Crystal & Symmetry & Functional & Result \\
\hline
Ag1 Sb1 Se2 & Pnma & r2SCAN+rVV10 & volume per atom 26 Å3/atom \\
Ca$_{2}$Bi$_{10}$O$_{17}$ (calcium bismuth oxide) & P1 & r2SCAN+rVV10 & formation enthalpy -1.6 eV per atom \\
uzonite (As$_{4}$S$_{5}$) & - & DD-RSH-CAM with spin-orbit coupling & calculated band-gap energy 3.0 eV \\
Ir4Ge5 & P-4c2 & r2SCAN meta-GGA & density ρ 12.85 g/cc; ΔE vs. competing phases -49 meV per atom; crystal binding energy relative to isolated atoms 5.68 eV per atom \\